{"compound": "monoclinic RuPt₄NiSi₄", "space_group": "Pm", "method": "BLYP", "electronic density of states near the Fermi level (within about 0.4 eV) [states/eV per atom]": 0.424}
{"compound": "trigonal HfTa₂Nb₃C₆", "space_group": "P3m1", "system": "point defect P(C) (site 5 of 6), 1 in 24", "method": "DFT (PBEsol)", "electronic density of states near the Fermi level (within about 0.4 eV) [states/eV per atom]": 0.302}
{"compound": "B2 TiRu", "space_group": "Pm-3m", "system": "Na substituting for Ti, 1 in 16", "method": "r²SCAN+rVV10", "electronic density of states near the Fermi level (within about 0.4 eV) [states/eV per atom]": 0.289}
{"compound": "orthorhombic Au₄ZnGe", "space_group": "Fddd", "method": "hybrid DFT (HSE06)", "electronic density of states near the Fermi level (within about 0.4 eV) [states/eV per atom]": 0.309}
{"compound": "cubic Ba₃Ta₄O₁₂", "space_group": "Im-3m", "system": "point defect S(O), 8.33% S", "method": "DFT (PBEsol)", "electronic density of states near the Fermi level (within about 0.4 eV) [states/eV per atom]": 0.192}
{"compound": "monoclinic Y₄InS₂", "space_group": "P2₁/m", "system": "point defect Sn(In), 1 in 4", "method": "AM05", "electronic density of states near the Fermi level (within about 0.4 eV) [states/eV per atom]": 0.647}
{"compound": "RhAgAuZn3", "space_group": "I4/mmm", "method": "r²SCAN+SOC", "electronic density of states near the Fermi level (within about 0.4 eV) [states/eV per atom]": 0.253, "mixing enthalpy with respect to P4/mmm RhAu₂Zn₃ and P4/mmm RhAg₂Zn₃ [meV/atom]": -19.41}
{"compound": "tetragonal SrRh₂B₂N", "space_group": "I4/mmm", "method": "r²SCAN+SOC", "electronic density of states near the Fermi level (within about 0.4 eV) [states/eV per atom]": 0.257}
{"compound": "hexagonal TaNb₆C₂N₅", "space_group": "P-6m2", "system": "point defect Pb(Nb) (site 1 of 3), 16.7% Pb", "method": "MGGAC", "electronic density of states near the Fermi level (within about 0.4 eV) [states/eV per atom]": 0.379}
{"compound": "trigonal BaOsBiO₆", "space_group": "P312", "method": "OFR2", "electronic density of states near the Fermi level (within about 0.4 eV) [states/eV per atom]": 0.363, "degree of spin polarisation around EF [%]": 52.96, "highest spin moment of any atom [μB]": 0.714}
{"compound": "cubic MgCo₆GaC₂", "space_group": "Fm-3m", "method": "v2-sregTM", "electronic density of states near the Fermi level (within about 0.4 eV) [states/eV per atom]": 0.636, "degree of spin polarisation around EF [%]": 1.94, "highest spin moment of any atom [μB]": 0.848}
{"compound": "Ti10Ga6N", "space_group": "P-31m", "method": "WC", "electronic density of states near the Fermi level (within about 0.4 eV) [states/eV per atom]": 0.932}
{"compound": "tetragonal CaCu₄Sb₂", "space_group": "P4₂/mnm", "method": "DFT (PBEsol)", "electronic density of states near the Fermi level (within about 0.4 eV) [states/eV per atom]": 0.272}
{"compound": "tetragonal Mo₈CP₃", "space_group": "P422", "method": "optB88-vdW", "electronic density of states near the Fermi level (within about 0.4 eV) [states/eV per atom]": 0.722}
{"compound": "rhombohedral Ti₂CoNi₂Si₁₀", "space_group": "R-3m", "system": "point defect Ti(Si)[0] (next to 1 Ni, 3 Si and 3 Ti), 45-atom cell", "method": "hybrid DFT (HSE06)", "electronic density of states near the Fermi level (within about 0.4 eV) [states/eV per atom]": 0.243, "degree of spin polarisation around EF [%]": -5.30, "total spin magnetic moment of the cell [μB]": 3.354, "highest spin moment of any atom [μB]": 1.435}
{"compound": "monoclinic Co₆Hf₂ZrSi₆", "space_group": "C2/m", "system": "point defect Zr(Hf)[0], 30-atom cell", "method": "DFT (r2SCAN)", "electronic density of states near the Fermi level (within about 0.4 eV) [states/eV per atom]": 0.481}
{"compound": "HfNiAl5", "space_group": "P4/mmm", "system": "neutral Ni vacancy, 28-atom cell", "method": "r²SCAN+rVV10", "electronic density of states near the Fermi level (within about 0.4 eV) [states/eV per atom]": 0.347}
{"compound": "monoclinic FeCoNi₃Pt₃", "space_group": "C2/m", "method": "GAM", "electronic density of states near the Fermi level (within about 0.4 eV) [states/eV per atom]": 1.141, "degree of spin polarisation around EF [%]": -74.35, "highest spin moment of any atom [μB]": 3.300}
{"compound": "triclinic ordered HfS₀.₂₅SeTe₀.₇₅", "space_group": "P1", "system": "point defect Ta(Hf) (next to 2 Se and 4 Te), 1 in 8", "method": "DFT-LDA", "electronic density of states near the Fermi level (within about 0.4 eV) [states/eV per atom]": 0.279}
{"compound": "triclinic Sn₂Ge₅", "space_group": "P-1", "system": "point defect Si(Ge) (site 2 of 5), 1 in 20", "method": "DFT (r2SCAN)", "electronic density of states near the Fermi level (within about 0.4 eV) [states/eV per atom]": 0.055}
{"compound": "hexagonal Zr₄Ni₇PdSb₄", "space_group": "P-6m2", "system": "close pair", "method": "DFT (r2SCAN)", "electronic density of states near the Fermi level (within about 0.4 eV) [states/eV per atom]": 0.579, "pair interaction energy (negative = attractive) [eV]": 0.000}
{"compound": "monoclinic La₃Au₈In₃", "space_group": "C2/m", "system": "point defect In(La)[0] (18-fold site), 28-atom cell", "method": "WC", "electronic density of states near the Fermi level (within about 0.4 eV) [states/eV per atom]": 0.482}
{"compound": "monoclinic Pd₇ZnAs₂Te₂", "space_group": "C2/m", "system": "point defect Pt(Pd) (6-fold site), 1 in 28", "method": "DFT (PBEsol)", "electronic density of states near the Fermi level (within about 0.4 eV) [states/eV per atom]": 0.439}
{"compound": "tetragonal Ca₅Ge₃", "space_group": "I4/mcm", "system": "point defect V(Ca)[0] (5-fold site), 32-atom cell", "method": "DFT (r2SCAN)", "remark": "doubtful: the average over energy may be far from the value at the Fermi level itself, and can even change the other way", "electronic density of states near the Fermi level (within about 0.4 eV) [states/eV per atom]": 0.503}